Simulation summary

With HSE06, we obtain for a Sn-for-Te substitution (Sn_{Te}) in cadmium telluride (CdTe) (remark: spin-orbit coupling matters here, and is left out; a charge may not be stable) a trap level E_t − E_v (+2/+4) of 0.11 eV, a trap depth E_c − E_t (+2/+4) of 1.47 eV, a trap level E_t − E_v (-2/-1) of 1.48 eV and a trap depth E_c − E_t (-2/-1) of 0.09 eV. Calculations on Cl on O's site in ferroelectric LiTaO3 (R3c) with HSE06 (remark: the host's gap is unsure; this method missed its lab check) yield a trap level E_t − E_v (0/+1) of 5.15 eV and a donor ionization energy (0/+1) of 0.34 eV. With DD-r2SCAN, we obtain for Cr on Ga's site in β-Ga2O3 (C2/m) (on the Ga site with 4 O neighbours at a mean 1.84 Å, net spin 1 μB at charge +2 and 2 μB at charge +1, in a metastable form at charge +1) a trap level E_t − E_v (+1/+2) of 1.34 eV and a trap depth E_c − E_t (+1/+2) of 4.20 eV. With r2SCAN with HSE06 band edges, we obtain for a Sn-for-Pb substitution (Sn_{Pb}) in tetragonal perovskite PTO (remark: the host's gap is unsure) a trap level E_t − E_v (0/+2) of 1.04 eV and a trap depth E_c − E_t (0/+2) of 2.02 eV. With HSE06, we obtain for a vacancy of Mo in free-standing monolayer MoS2 (2H) under 2% biaxial compression (remark: such values missed their lab check) a trap level E_t − E_v (-2/-1) of 2.28 eV, a trap depth E_c − E_t (-2/-1) of 0.22 eV and an ε(-1/-2) vs. vacuum of -4.00 eV. Calculations on hafnium adatom on a single layer of InSe in vacuum, with no substrate with r2SCAN+rVV10+SOC (remark: the same atoms are lower as another defect; such values missed their lab check) yield a trap level E_t − E_v (0/+1) of 0.51 eV, a donor ionization energy (0/+1) of 1.54 eV and an ε(+1/0) vs. vacuum of -5.73 eV. Calculations on B on Ti's site in anatase TiO2 (I41/amd) with HSE06 (remark: the host's gap is unsure; not checked against measurements) yield a trap level E_t − E_v (+2/+3) of 1.05 eV and a trap depth E_c − E_t (+2/+3) of 2.63 eV. Calculations on Ge substitutional at the Mo site of freestanding single-layer 2H-MoSe2 with dielectric-dependent range-separated hybrid r2SCAN (remark: such values missed their lab check) yield a trap level E_t − E_v (-2/-1) of 2.11 eV, a trap depth E_c − E_t (-2/-1) of 0.33 eV and an ε(-1/-2) vs. vacuum of -3.88 eV. Calculations on interstitial Cl (Cl_{i}) in silicon (Si) (total spin moment of 0 μB in the +1 charge state and 1 μB in the 0 charge state) with HSE06 (remark: depends on the cell's size) yield a trap level E_t − E_v (0/+1) of 1.07 eV and a donor ionization energy (0/+1) of 0.07 eV. With DD-RSH-CAM, we obtain for a Fe-for-Si substitution (Fe_{Si}) in α-silicon nitride (P31c) (6c site, 4-fold coordinated by nitrogen, average site–N distance 1.74 Å) (remark: not converged with the cell's size; less sure for a partly filled d or f shell; a charge may not be stable; the carriers may be the host's own; this method missed its lab check) a trap level E_t − E_v (+1/+2) of 0.33 eV and a trap depth E_c − E_t (+1/+2) of 6.92 eV. Calculations on O interstitial in low-density amorphous InGaZnO4 (5.24 g/cm³) (site hosting a peroxide (O₂²⁻) unit at defect charge 0, one O lying 2.18 and 2.21 Å from two In atoms, the other 1.96 Å from Ga and 2.22 Å from In) with r²SCAN (remark: a learned potential made the glass; not checked against measurements, and a related check on crystals missed; one site in one model) yield a trap level E_t − E_v (-2/0) of 0.18 eV. With DD-r2SCAN, we obtain for a Si antisite on the Hf site (Si_{Hf}) in hafnon (hafnium silicate) (charge-state-specific ground-state geometry) (remark: not checked against measurements) an acceptor ionization energy (-1/0) of 6.06 eV, a ∂(ε(0/-1) − E_VBM)/∂P of 74 meV/GPa and a pressure dependence of the (0/-1) level depth below E_C, d(E_C − E_T)/dP of -50 meV/GPa. With r2SCAN with HSE06 band edges, we obtain for interstitial B in wurtzite AlN (P63mc) (remark: a lower state may be missing; the host's gap may be too narrow) a trap level E_t − E_v (+1/+2) of 2.63 eV, a trap depth E_c − E_t (+1/+2) of 2.97 eV, a trap level E_t − E_v (0/+1) of 4.01 eV, a donor ionization energy (0/+1) of 1.59 eV, an acceptor ionization energy (-1/0) of 4.49 eV and a trap depth E_c − E_t (-1/0) of 1.11 eV. Calculations on N on S's site beside a vacancy of S across the layer in free-standing monolayer 2H-WS2 with rev-vdW-DF2 (remark: such values missed their lab check) yield a trap level E_t − E_v (0/+1) of 0.58 eV, a donor ionization energy (0/+1) of 1.29 eV, an ε(+1/0) vs. vacuum of -5.35 eV, an acceptor ionization energy (-1/0) of 1.30 eV, a trap depth E_c − E_t (-1/0) of 0.56 eV and an ε(0/-1) vs. vacuum of -4.63 eV. Calculations on interstitial Si (Si_{i}) in cubic diamond (carbon) with HSE06 (remark: a lower state may be missing; not converged with the cell's size; the host's gap may be too narrow; this method missed its lab check) yield a trap level E_t − E_v (0/+1) of 1.29 eV, a donor ionization energy (0/+1) of 4.01 eV, an acceptor ionization energy (-1/0) of 2.93 eV and a trap depth E_c − E_t (-1/0) of 2.36 eV. With r²SCAN, we obtain for a Hf-for-Al substitution (Hf_{Al}) in alpha-aluminum oxide (R-3c) (total spin moment of 1 μB in the 0 charge state and 0 μB in the -1 charge state) (remark: this method missed its lab check) an acceptor ionization energy (-1/0) of 6.69 eV and a trap depth E_c − E_t (-1/0) of 0.46 eV. With DD-RSH-CAM, we obtain for P on O's site in Si2ON2 (Cmc21) (remark: a charge may not be stable; the carriers may be the host's own; the host's gap may be too wide; this method missed its lab check) a trap level E_t − E_v (+2/+3) of 1.49 eV and a trap depth E_c − E_t (+2/+3) of 6.62 eV. With DD-r2SCAN, we obtain for interstitial Ti (Ti_{i}) in 4H-silicon carbide (P63mc) (total spin moment of 0 μB in the +4 charge state and 1 μB in the +3 charge state) (remark: an unsure charge correction) a trap level E_t − E_v (+3/+4) of 0.29 eV and a trap depth E_c − E_t (+3/+4) of 3.22 eV. Calculations on Sn-site O in free-standing SnO single layer with dielectric-dependent range-separated hybrid r2SCAN (remark: the same atoms are lower as another defect; such values missed their lab check) yield a trap level E_t − E_v (-2/-1) of 2.75 eV, a trap depth E_c − E_t (-2/-1) of 2.87 eV and an ε(-1/-2) vs. vacuum of -4.31 eV. Calculations on a C-for-O substitution (C_{O}) in magnesium oxide (MgO) with DD-RSH-CAM (remark: the host's gap may be too wide) yield a trap level E_t − E_v (-2/-1) of 6.25 eV and a trap depth E_c − E_t (-2/-1) of 2.27 eV. Calculations on interstitial Si (Si_{i}) in ferroelectric orthorhombic zirconium dioxide with r2SCAN with HSE06 band edges (remark: a lower state may be missing; the host's gap may be too narrow) yield a trap level E_t − E_v (0/+2) of 4.19 eV and a trap depth E_c − E_t (0/+2) of 1.31 eV. With r2SCAN+rVV10, we obtain for a vacancy of Sn beside a vacancy of S in free-standing monolayer 1T-SnS2 (remark: such values missed their lab check) a trap level E_t − E_v (0/+2) of 0.67 eV, a trap depth E_c − E_t (0/+2) of 1.29 eV and an ε(+2/0) vs. vacuum of -6.45 eV. With r2SCAN with HSE06 band edges, we obtain for interstitial K (K_{i}) in hexagonal lanthana (remark: a lower state may be missing; r2SCAN misplaces the host's 4f levels; the host's gap may be too narrow) a trap level E_t − E_v (0/+1) of 4.96 eV and a donor ionization energy (0/+1) of 0.32 eV. Calculations on N substitutional at the Te site of freestanding single-layer 2H-MoTe2 with r2SCAN+rVV10+SOC (remark: such values missed their lab check) yield a trap level E_t − E_v (0/+1) of -0.22 eV, a donor ionization energy (0/+1) of 1.26 eV, an ε(+1/0) vs. vacuum of -5.17 eV, an acceptor ionization energy (-1/0) of 0.49 eV, a trap depth E_c − E_t (-1/0) of 0.54 eV and an ε(0/-1) vs. vacuum of -4.45 eV.